First-principles data

1. Lu4Ir2AgAuC2 (I4/mmm): PBEsol+SOC energy of formation -0.62 eV/atom
2. Li2HfI6 (R-3): PET-OMat-S+D3(BJ) (machine-learned potential) energy of formation -1.37 eV/atom
3. NaRhSe2 (R-3m): PET-MAD-S 1.6 (machine-learned potential) energy of formation -0.84 eV/atom
4. HfNb3P4 (Pm-3m): PET-OMAD-S (machine-learned potential) energy of formation -0.83 eV/atom
5. Sn2Ge3 (Imm2): PBEsol energy of formation 0.05 eV/atom
6. TiAl5 (P6_322): AM05 (remark: doubtful: it includes the strain energy of another functional's geometry) energy of formation -0.19 eV/atom
7. Rb2Na2STe (P4mm): PET-OMat-S (machine-learned potential) energy of formation -1.02 eV/atom
8. CuAgB2O4 (C2): MACE-MPA-0+D3(BJ) (machine-learned potential) energy of formation -1.57 eV/atom
9. BaY (Cmmm): PBEsol energy of formation 0.29 eV/atom
10. quartz (SiO2) (P3_121): PBEsol energy of formation -2.88 eV/atom; vs experiment: formation enthalpy -910.94 kJ/mol (alpha, 298 K)
11. Nb3Mo4 (R3m): LDA (remark: doubtful: it includes the strain energy of another functional's geometry) energy of formation -0.08 eV/atom
12. CaZnGa2Si (Imm2): PET-OMat-S (machine-learned potential) energy of formation -0.30 eV/atom
13. AgAuBr3Cl (Cc): HSE06+D3(BJ) energy of formation -0.44 eV/atom
14. InGa3AlSb5 (R3m): rev-vdW-DF2 (remark: doubtful: it includes the strain energy of another functional's geometry) energy of formation -0.10 eV/atom
15. InAl5N4P2 (P3m1): PET-MAD-S 1.6 (machine-learned potential) energy of formation -0.89 eV/atom
16. Y3InSc4Te4 (I4mm): r2SCAN+rVV10 (remark: doubtful: it includes the strain energy of another functional's geometry) energy of formation -0.85 eV/atom
17. SnSSe (P3m1): r2SCAN+D3(BJ) energy of formation -0.51 eV/atom
18. AlTe (Fm-3m): RPA@r2SCAN energy of formation -0.31 eV/atom
19. MgAu2GeO4 (I-4): MACE-MPA-0 (machine-learned potential) energy of formation -1.15 eV/atom
20. ScZrCu2Ga2 (P-6m2): PET-MAD-S 1.6 (machine-learned potential) energy of formation -0.54 eV/atom
21. Zn2SeTe (R3m): r2SCAN energy of formation -0.68 eV/atom
22. AgGaS2 (R-3m): RPA@r2SCAN energy of formation -0.57 eV/atom; vs experiment: AgGaS2 (I-42d): formation enthalpy -302.8 kJ/mol (298 K, EMF)
23. half-Heusler LaPtBi: LDA energy of formation -1.04 eV/atom
24. V4NbC4 (I4/m): LDA (remark: doubtful: it includes the strain energy of another functional's geometry) energy of formation -0.56 eV/atom